DFT results

formula	symmetry	theory	energy of formation [eV/atom]
W3Mo2N5	Cm	PET-OMat-S (machine-learned potential)	-0.29
HfMnGaC	P-6m2	DFT-PBEsol	-0.43